DFT results

Ba1 Ca1 Cr2 O8 (10-10) surface (P-3m1), outermost layer O (out of CrO2), subsurface CrO (out of CrO2) and 2 O, from the bulk band edges | HSE06 | electron affinity 5.29 eV
Al1 Ga1 Se6 Zn3 (11-20) surface (R3), outermost layer Zn2Se2 (out of Zn2Se3), subsurface GaAlSe3, from the bulk band edges | r2SCAN | electron affinity 3.93 eV
C2 Pd1 Rb2 (10-10) surface (P-3m1), outermost layer Rb, subsurface PdC2, from the bulk band edges | HSE06 | electron affinity 0.22 eV
Cd1 P1 Sb1 Sn1 (110) surface (Cc), outermost layer half a plane of Sb, subsurface Cd, from the bulk band edges | r2SCAN+rVV10 | electron affinity 4.37 eV
Ba1 La2 S5 Zn1 (112) surface (I4/mcm), outermost layer half a plane of Zn2S2, subsurface S, from the bulk band edges | r2SCAN | electron affinity 3.76 eV
calcium molybdate (CaMoO4) (C2/m), (001) face, outermost layer O, subsurface Mo, from the bulk band edges | HSE06 | electron affinity 3.46 eV
RuPS (P21/c), (001) surface, ending in P over S, from the bulk band edges | HSE06 | electron affinity 4.69 eV
Ca1 N2 Ti1 (100) surface (Pmmn), outermost layer Ca1 N2 Ti1, subsurface Ca1 N2 Ti1, from the bulk band edges | HSE06 | electron affinity 2.24 eV
Fe2(SeO3)3 (P63/m), (10-11) surface, ending in O over Se, from the bulk band edges | r2SCAN+U | electron affinity 4.37 eV
ordered Mg0.5Zn0.5Se (010) surface (Pmn21), outermost layer ZnSe, subsurface ZnSe, from the bulk band edges | r2SCAN+rVV10 | electron affinity 3.88 eV
barium indate (Ba2In2O5) (C2/c), (001) face, outermost layer half a plane of BaO2, subsurface In, from the bulk band edges | HSE06 | electron affinity 3.71 eV
Gd5 La3 O12 (101) surface (I212121), outermost layer O, subsurface GdO, La2O2, GdO, O and LaO2, from the bulk band edges | HSE06 | electron affinity 0.17 eV
cubic aluminum fluoride (210) surface, outermost layer half a plane of AlF2, subsurface F, from the bulk band edges | HSE06 | electron affinity 3.05 eV
MgCdTe2 (R3m), (11-20) surface, ending in MgCdTe2 over MgCdTe2, from the bulk band edges | HSE06 | electron affinity 3.75 eV
calcium orthostannate (Ca2SnO4) (Pbam), (010) face, outermost layer O, subsurface Ca, from the bulk band edges | r2SCAN | electron affinity 1.76 eV
Co1 F6 Sn1 (01-12) surface (R-3), outermost layer half a plane of F, subsurface 2 F and CoSn, from the bulk band edges | r2SCAN+U | electron affinity 5.33 eV